Computed values

Q: What does PET-OMAD-S+D3(BJ) (machine-learned potential) give for a nanosheet of InS2Se2Ta (#6) (layer count 1)?
A: The cleavage energy Ecl is 0.68 J/m².

Task: estimate the SevenNet-l3i5+D3(BJ) (machine-learned potential) result for a sheet of GaTeCl (Pnnm) (1 layer).
Answer: cleavage energy Ecl 0.23 J/m²

Q: What does LDA give for a nanosheet of ordered TiS1.5Se0.5 (#8) (2 layers thick)?
A: The cleavage energy Ecl is 0.33 J/m².

Q: What does PET-OMAD-S+D3(BJ) (machine-learned potential) give for a sheet of SbBr3 (R-3) (1 layer) (remark: doubtful)?
A: The cleavage energy Ecl is 0.28 J/m².

Task: estimate the r²SCAN+rVV10 result for a sheet of PtS2 (P-3m1) (1 layer).
Answer: cleavage energy Ecl 0.35 J/m²

Task: estimate the PBE+D3(BJ) result for a nanosheet of AlInS3 (#8) (layer count 1).
Answer: cleavage energy Ecl 0.31 J/m²

Q: What does rVV10 give for a nanosheet of MoSeTe (#31) (layer count 1)?
A: The cleavage energy Ecl is 0.39 J/m².

Q: What does PBE+D3(BJ) give for a nanosheet of BiSbTe3 (#166) (layer count 1)?
A: The cleavage energy Ecl is 0.47 J/m².

Q: What does LAK give for a nanosheet of BN (boron nitride) (#42) (3 layers thick) (remark: doubtful: it includes the strain energy of another functional's geometry)?
A: The cleavage energy Ecl is 0.13 J/m².

Q: What does PBE+D3(BJ) give for a nanosheet of S2Se2SnZr (#10) (layer count 1)?
A: The cleavage energy Ecl is 0.38 J/m².

Task: estimate the PBE+D3(BJ) result for a nanosheet of rhombohedral dibismuth triselenide (layer count 1).
Answer: cleavage energy Ecl 0.40 J/m²

Q: What does vdW-DF give for a nanosheet of brucite-type FeH2O2 (layer count 1)?
A: The cleavage energy Ecl is 0.51 J/m².

Q: What does optB88-vdW give for a nanosheet of 2H-tungsten(IV) telluride (#194) (2 layers thick)?
A: The cleavage energy Ecl is 0.38 J/m².

Task: estimate the PBE+D3(BJ) result for a nanosheet of 2H-stannic sulfide (#164) (2 layers thick).
Answer: cleavage energy Ecl 0.34 J/m²

Q: What does PBE+D3 give for a nanosheet of ordered GaSe0.5S0.5 (#164) (3 layers thick)?
A: The cleavage energy Ecl is 0.27 J/m².

Q: What does LDA give for a nanosheet of CuO2Sn (#99) (3 layers thick) (remark: doubtful: it includes the strain energy of another functional's geometry)?
A: The cleavage energy Ecl is 0.18 J/m².